Simulation summary

Within HSE06//r2SCAN+rVV10, the removal of one surface atom as H2O(g) on initially bare amorphous InGaZnO4, after adsorbing 5.2 H per nm² (1.16 nm² cell) (remark: not checked against measurements; a rebuilt layer, which a real surface needn't reach; an upper bound; one patch of a glass that a learned potential made) is found to have a lowest removal energy found among the sites, with any ligands supplied by the surface of 1.46 eV.
HCl adsorbate on the (101) surface of α-cristobalite SiO₂ bearing 2.4 Me3SiO– and 2.4 OH groups per nm² (coverage 0.61 per nm², intact) was studied in RPA@PBEsol//r2SCAN+rVV10 (remark: not checked against measurements; distant slab atoms move, so it may depend on the cell's size; one of several forms of this termination), where its adsorption energy, negative when adsorption is favourable equals -0.30 eV.